First-principles data

formula, case, method, remark, result
low-density a-InGaZnO4 (ρ = 5.24 g/cm³), "O atom (bonded to 1 In, 1 Ga and 1 Zn; 3.18 Å from the defect) at an O vacancy holding one H (charge +1; as H on metal; the missing O was bonded to 2 In and 1 Ga; nearest metals Ga at 1.8 Å, In at 2.3 Å, In at 2.4 Å, Ga at 3.3 Å and In at 3.4 Å)", LAK on r2SCAN geometries, such values missed their lab check; a learned potential made the glass, ¹⁷O NMR quadrupolar coupling parameter C_Q 4.87 MHz
"dehydrated surface of amorphous SiO2 bearing strained, exposed Si centers and 1.4 free OH groups per square nanometer", "reaction C4H9S* → C4H8 + SH* at a full inhibitor layer of butanethiol (bound by BuSH → C4H9S* + H*; 0.7 per nm²), 1.45 nm² cell", r2SCAN+rVV10, one patch of a glass that a learned potential made; the slab has a lower form, d_TS(H–S) of the bond formed in the reaction 2.43 angstrom; S–C separation at the saddle point for the bond that breaks 2.79 angstrom; C–H separation at the saddle point for the bond that breaks 1.25 angstrom; TS imaginary frequency (lower bound) 873 1/cm; ZPVE contribution to the activation energy -0.17 eV